formula	symmetry	system	method	remark	result
Ru(0001) with one hcp-bound O atom per four top-layer Ru atoms (2×2 periodicity)	-	Ni atom (bonded to 4 C, and to 3 Ru of the surface) of intact adsorbed NiCp2, θ = 0.99 nm⁻²	RPBE ΔSCF on r2SCAN+rVV10 geometries	not checked against measurements; partly dissociated, with a bond stretched by over 18%; less sure for a transition metal in a compound	work-function-corrected Ni 2p3/2 binding energy shift vs. Ni with 4 bonded C neighbours in Ni(CO)4 vapour (Φ of the adsorbate-free surface added) -4.84 eV
amorphous multicomponent oxide with In, Ga and Zn cations in a mole ratio of 2:1:2	-	O atom (bonded to 2 Ga and 1 Zn; 2.68 Å from the defect) at an O vacancy (charge 0; the missing O was bonded to 2 In and 1 Zn; nearest metals In at 1.7 Å, In at 1.9 Å, Zn at 2.0 Å, Zn at 2.9 Å and Ga at 3.6 Å)	DFT-r2SCAN	such values missed their lab check; a learned potential made the glass	¹⁷O C_Q 6.14 MHz; η_Q 0.53
cubic diamond (carbon)	-	nitrogen–vacancy centre (V_{C}–N_{C}), charge -2, nearly C3v symmetry, atom: the defect's N, with 3 C as neighbours	DFT-r2SCAN	-	largest wavenumber from the one-atom partial Hessian (rest of the lattice frozen) 945 cm⁻¹; single-atom vibrational frequency along the axis of intermediate stiffness with all other atoms frozen 941 cm⁻¹; Einstein wavenumber along the softest principal axis (all other atoms fixed) 658 cm⁻¹
HZO (HfZrO4)	Pc, No. 7	W–La defect pair (W_{Hf}–La_{Hf}), polar orthorhombic phase, Hf and Zr in alternate (001) planes, charge -2, spin 3/2, about C1 symmetry, nucleus: O with 2 Zr at 2.06 to 2.19 Å, 1 W at 2.16 Å and 1 La at 2.47 Å, 2.16 Å from the atom with the most spin	DD-PBE0 on HSE06 geometries	-	¹⁷O isotropic hyperfine coupling constant -3.72 MHz; A_dip(¹⁷O) (A∥ = A_iso + 2A_dip) 1.44 MHz; quadrupolar coupling constant χ of oxygen-17 -1.38 MHz; spin-up minus spin-down electron count in the atom's Voronoi cell 0.083 electrons
ZnS in the cubic F-43m structure with 3.12% of the Zn atoms replaced by Al (8.0×10²⁰ cm⁻³)	-	neutral dopants in a periodic supercell, undoped r2SCAN lattice parameters, without SOC	DFT-r2SCAN	not checked against measurements	dopant-induced VB edge shift (host-core reference) -0.068 eV; retained spectral weight at the valence band maximum (VBM) 97 %; Al-projected weight of the valence-band edge 0.1 %; conduction-band shift ΔE_c relative to the undoped crystal, aligned at the host cores -0.060 eV; retained spectral weight at the conduction band minimum (CBM) 100 %; Al share of the CB edge 1.5 %
bare RuO2(110)	-	reaction NH3 → NH2* + H* (dissociative adsorption), 1.18 nm² cell	transition-state theory on RPBE//r2SCAN+rVV10	r2SCAN+rVV10 missed its lab check on barriers; its electronic state is in doubt; r2SCAN+rVV10's magnetism here may be an artefact	base-10 logarithm of the rate constant (s⁻¹) at 100 °C, with the adsorbed state as the initial state 5.6; base-10 logarithm of the rate constant (s⁻¹) at 200 °C, with the adsorbed state as the initial state 7.0; base-10 logarithm of the rate constant (s⁻¹) at 300 °C, with the adsorbed state as the initial state 7.9; base-10 logarithm of the rate constant (s⁻¹) at 400 °C, with the adsorbed state as the initial state 8.6
c-boron nitride	-	vacancy–C defect pair (V_{B}–C_{N}), charge -1, spin 1/2, about Cs symmetry, nucleus: B with 4 N at 1.52 to 1.59 Å, 1.52 Å from the atom with the most spin, mean of 2 alike, the higher in isotropic coupling's size of 2 such	DFT-HSE06	-	¹¹B quadrupolar coupling constant C_Q -0.55 MHz; quadrupolar asymmetry parameter η_Q 0.70; spin-up minus spin-down electron count in the atom's Voronoi cell -0.005 electrons; l = 0 projected spin population in the atom's PAW sphere -0.003 electrons; N_p↑ − N_p↓ in the atom's PAW sphere -0.009 electrons
Cu GB diffusion in fcc Ir (along the Σ3(112)[1-10] STGB)	-	-	RPBE	the same calculation in r2SCAN missed its lab check; may depend on the cell's width	diffusion barrier of the Cu interstitial or interstitialcy along [11-1] 2.13 eV